DFT results

| compound | space group | case | theory | remark | work function φ [eV] |
|---|---|---|---|---|---|
| Hf3ZrSeTe7 | - | Ta substituting for Hf (site 1 of 3) in a sheet, 1 in 12 | DFT (PBEsol) | - | 4.91 |
| CoPtCu$_2$ | I-4m2 | (100) surface, slab thickness = 7.4 Å | SCAN+rVV10 | - | 4.90 |
| Zr$_2$Pd$_2$AlSb | I-42d | (110) surface, slab thickness = 8.8 Å | WC | - | 3.90 |
| SrMgZn | - | film, in (001) orientation,, thickness ≈ 8 Å, indices referred to the ordered cell, Ca substituted for the outermost Sr | optPBE-vdW | - | 2.77 |
| Hf$_2$TiMoN$_2$ | Amm2 | (010) surface, slab thickness = 7.5 Å | DFT (PBEsol) | - | 3.77 |
| SrMg2Ag2Sn2 | R-3m | (10-10) surface, 4.1 Å film | r2SCAN meta-GGA | - | 3.50 |
| Zr$_2$Ir$_6$B | Fm-3m | (111) surface, slab thickness = 13.9 Å | DFT (PBEsol) | - | 5.29 |
| epsilon-Ag$_3$Sn | - | (100) surface, slab thickness = 4.8 Å | DFT-LDA | doubtful | 4.80 |
| HfZrCN | P3m1 | (11-20) surface, slab thickness = 4.8 Å | HSEsol | - | 3.35 |
| ThNiSi | I4$_1$md | (110) surface, slab thickness = 5.7 Å | r2SCAN meta-GGA | - | 3.48 |
| IrCo$_7$Ni$_2$ | C2/m | (110) surface, slab thickness = 9.8 Å | HISS | doubtful | 4.19 |
| CoNi$_2$Cu | I4/mmm | (100) surface, slab thickness = 7.0 Å | DFT (PBEsol) | - | 4.89 |